With PBE, we obtain for Ta4InTe4Se4 (001) (space group F-43m, No. 216) (16.8 Å film) an avg. NN distance r_NN of 2.630 angstrom, a distance between the top and bottom atomic planes of the slab of 14.65 angstrom and a smallest interatomic separation of 2.476 angstrom.
With PBEsol, we obtain for the (110) surface of Ti2AgCu (space group P4mm) (8.9 Å film) an avg. NN distance r_NN of 2.594 angstrom, a distance between the top and bottom atomic planes of the slab of 6.720 angstrom and a smallest interatomic separation of 2.482 angstrom.